First-principles data

PBE0-D3(BJ) predicts that the gas-phase reaction TiCp2(OtBu)2 → TiCp2(OtBu) + OtBu has a reactant Ti-O distance to the leaving group of 1.829 angstrom, a cumulative Wiberg-Mayer bond order of the leaving ligand to the remaining fragment of 0.91, a relaxed force constant of the bond that breaks of 238 N/m, an atoms-in-molecules (AIM) charge on the leaving ligand in the reactant of -0.59 e and an electronic dissociation energy with fragments kept at their geometries in the reactant of 335 kJ mol⁻¹.
PBE0-D3(BJ) gives the gas-phase reaction TiI(OMe)3 → TiI(OMe)2 + OMe a reactant Ti-O distance to the leaving group of 1.764 angstrom, a cumulative Wiberg-Mayer bond order of the leaving ligand to the remaining fragment of 1.06, a relaxed force constant of the bond that breaks of 386 N/m, an atoms-in-molecules (AIM) charge on the leaving ligand in the reactant of -0.53 e and an electronic dissociation energy with fragments kept at their geometries in the reactant of 439 kJ mol⁻¹.